[DFT-LDA] CuGaMg6 [#38], +2.25% shear deformation between [100] and [010] (remark: doubtful: the k-mesh, or the interpolation on it, may be too coarse): DOS near E_F (about ±0.2 eV) = 0.287 states/eV per atom
[SevenNet-l3i5+D3(BJ) (machine-learned potential)] Au2N2C2SO [Pm], on the lattice of Ag2N2C2SO: G_H = 3.29 GPa, Hill-averaged Young's modulus = 9.19 GPa, isotropic Poisson ratio (VRH) = 0.397